Simulation summary

Calculations on the gas-phase dissociative electron attachment e⁻ + Si(nPr)(OMe) → Si(nPr)⁻ + OCH3 with ωB97M-V//ωB97X-D3(BJ) (remark: not checked against measurements) yield a thermochemical threshold at 0 K of 3.95 eV.
Calculations on the gas-phase dissociative electron attachment e⁻ + EtNH2 → NH2CH2CH2⁻ + H (parent molecule: ethylamine) with CCSD(T)//ωB97X-D3(BJ) (remark: not checked against measurements) yield a thermochemical threshold at 0 K of 4.01 eV.
With r²SCAN-D4//ωB97X-D3(BJ), we obtain for the gas-phase ion-pair formation e⁻ + SnMe(OMe)2 → SnMe(OMe)⁻ + OCH3⁺ (rearranged) + e⁻ (remark: not checked against measurements) a thermochemical threshold at 0 K of 8.48 eV.
Calculations on the gas-phase ion-pair formation e⁻ + NbF2Cl2 → NbFCl2⁺ + F⁻ + e⁻ with PBE0-D3(BJ)//ωB97X-D3(BJ) (remark: not checked against measurements) yield a thermochemical threshold at 0 K of 10.45 eV.
With PBE0-D3(BJ)//ωB97X-D3(BJ), we obtain for the AlH(OH)⁺ + OH + 2e⁻ channel in electron ionization of gas-phase AlH(OH)₂ (remark: not checked against measurements) a thermochemical threshold at 0 K of 12.49 eV.
Calculations on the gas-phase dissociative electron attachment e⁻ + SiI(NMe2)2 → SiI(NMe2) + NMe2⁻ with B2GP-PLYP-D3(BJ)//ωB97X-D3(BJ) (remark: not checked against measurements) yield a thermochemical threshold at 0 K of 1.59 eV.
With PBE0-D3(BJ)//ωB97X-D3(BJ), we obtain for the gas-phase dissociative electron attachment e⁻ + Mn(OH) → Mn + OH⁻ (remark: not checked against measurements) a thermochemical threshold at 0 K of 1.86 eV.
Calculations on the gas-phase dissociative electron attachment e⁻ + BMe3(OH2) → BMe2(OH2)⁻ (as loosely held pieces) + CH3 with B2GP-PLYP-D3(BJ)//ωB97X-D3(BJ) (remark: not checked against measurements) yield a thermochemical threshold at 0 K of 3.74 eV.
Calculations on the gas-phase ion-pair formation e⁻ + WO(OMe)2 → W(OMe)2⁺ + O⁻ + e⁻ with r²SCAN-D4//ωB97X-D3(BJ) (remark: not checked against measurements) yield a thermochemical threshold at 0 K of 12.44 eV.
Calculations on the gas-phase dissociative ionization e⁻ + SnCpCl3 → SnCl3⁺ + Cp + 2 e⁻ with ωB97M-V//ωB97X-D3(BJ) (remark: not checked against measurements) yield a thermochemical threshold at 0 K of 10.87 eV.
Calculations on the gas-phase dissociative electron attachment e⁻ + Mo(NtBu)F2 → MoF2 + NtBu⁻ with r²SCAN-D4//ωB97X-D3(BJ) (remark: not checked against measurements) yield a thermochemical threshold at 0 K of 4.56 eV.
Calculations on the gas-phase ion-pair formation e⁻ + RuCpEt(CO) → RuCpEt⁻ + CO⁺ + e⁻ with PBE0-D3(BJ)//ωB97X-D3(BJ) (remark: not checked against measurements) yield a thermochemical threshold at 0 K of 15.96 eV.
Calculations on the gas-phase dissociative electron attachment e⁻ + Mo(CO)(CNMe) → Mo(CNMe)⁻ + CO (CNMe: methyl isocyanide) with CCSD(T)//ωB97X-D3(BJ) (remark: not checked against measurements; some of this molecule's thresholds have a large triples correction; a ground state's spin is unsure) yield a thermochemical threshold at 0 K of 0.53 eV.
Calculations on the gas-phase dissociative ionization e⁻ + LaCl2(OMe) → LaCl2⁺ + OCH3 + 2 e⁻ with PBE0-D3(BJ)//ωB97X-D3(BJ) (remark: not checked against measurements) yield a thermochemical threshold at 0 K of 10.71 eV.
Calculations on the gas-phase electron-impact dissociative ionization Ni(NH₃) + e⁻ → NH₃⁺ + Ni + 2e⁻ with r²SCAN-D4//ωB97X-D3(BJ) (remark: not checked against measurements; a ground state's spin is unsure; an electronic state is unsure) yield a thermochemical threshold at 0 K of 10.62 eV.
With CCSD(T)//ωB97X-D3(BJ), we obtain for the gas-phase dissociative ionization e⁻ + RhMeCl → RhMe⁺ + Cl + 2 e⁻ (remark: not checked against measurements; spin-contaminated) a thermochemical threshold at 0 K of 11.17 eV.
With CCSD(T)//ωB97X-D3(BJ), we obtain for the gas-phase dissociative ionization e⁻ + ScH(vinyl)2 → Sc(vinyl)2 + H⁺ + 2 e⁻ (remark: not checked against measurements) a thermochemical threshold at 0 K of 16.91 eV.
Calculations on dissociative electron attachment to gas-phase Ru(OAc)₂ forming OAc⁻ and Ru(OAc) with PBE0-D3(BJ)//ωB97X-D3(BJ) (remark: not checked against measurements) yield a thermochemical threshold at 0 K of 1.41 eV.
With PBE0-D3(BJ)//ωB97X-D3(BJ), we obtain for dissociative electron capture by CH₃CF=CH₂ in the gas phase to give CH₂CFCH₂⁻ and atomic hydrogen (parent molecule: 2-fluoropropene) (remark: not checked against measurements) a thermochemical threshold at 0 K of 2.84 eV.
With PBE0-D3(BJ)//ωB97X-D3(BJ), we obtain for the reaction MoCl₆(g) + e⁻ → MoCl₅⁺(g) + Cl(g) + 2e⁻ (remark: not checked against measurements) a thermochemical threshold at 0 K of 10.48 eV.
Calculations on the gas-phase electron-impact dissociative ionization ZrFCl₃ + e⁻ → F⁺ + ZrCl₃ + 2e⁻ with CCSD(T)//ωB97X-D3(BJ) (remark: not checked against measurements) yield a thermochemical threshold at 0 K of 23.85 eV.
With CCSD(T)//ωB97X-D3(BJ), we obtain for the gas-phase electron-impact dissociative ionization SnH₂Cl + e⁻ → H⁺ + SnHCl + 2e⁻ (remark: not checked against measurements) a thermochemical threshold at 0 K of 15.15 eV.
With B2GP-PLYP-D3(BJ)//ωB97X-D3(BJ), we obtain for the gas-phase dissociative electron attachment e⁻ + Mg(NEt2)(OH) → Mg(NEt2) + OH⁻ (remark: not checked against measurements) a thermochemical threshold at 0 K of 2.97 eV.
With r²SCAN-D4//ωB97X-D3(BJ), we obtain for the gas-phase dissociative electron attachment e⁻ + GaH2Ph → GaH2 + Ph⁻ (remark: not checked against measurements) a thermochemical threshold at 0 K of 2.60 eV.